DFT results

compound; space group; case; functional; result; observed
FePdTi2; P4/mmm; -; rMS-RPBEl; magnetic moment per atom 0.06 μB/atom; -
ScTi5N6; #12; at 4 GPa; hybrid DFT (HSE06); DOS within ~0.4 eV of EF 0.282 states/eV per atom; -
BaMgCu5P2; #123; -; DFT-PBEsol; volume 16.3 Å^3/atom; -
NaAlGeSe4; I-4; -; PET-OMAD-S (machine-learned potential); bulk modulus B0 21 GPa; -
TaC; #189; -; AM05; E_f -0.11 eV atom⁻¹; TaC (Fm-3m): formation enthalpy = -142.7 kJ/mol (298.15 K)
Mn5Pt; Pmmm; -; DFT-PBEsol; E_f -0.02 eV atom⁻¹; -
Sr2AlBiO6; I4/m; -; OFR2; CBM effective mass 0.38 m₀; -
Pb3CdSe4; #123; -; r2SCAN-L; volume 28.3 Å^3/atom; -